Simulation summary

crystal  symmetry  system  functional  result
Cs₂AgVS₄  Fddd  Sn_{V} defect, on 1 of 4 sublattice sites  PBEsol  largest atomic spin magnetic moment 0.077 μ_B
CaZn2Bi2  P-3m1  (11-20) surface, 9.1 Å film  PBEsol  ionisation energy 3.79 eV